Computed values

## Ru monomer on Cu(111) with a quarter of the first-layer atoms replaced by Al
r2SCAN+rVV10 results
remark: functionals disagree on its spin; the added element's arrangement is assumed
shortest interatomic distance to Al at the top of the lowest hopping barrier: 2.36 angstrom
height above the topmost atom of the clean surface at the saddle point of the lowest-barrier hop: 1.72 angstrom
QTAIM (Bader) charge at the saddle point of the lowest-barrier hop: -0.50 e
unsigned Hirshfeld spin moment of the adatom in the transition state for the easiest hop: 2.02 Bohr magnetons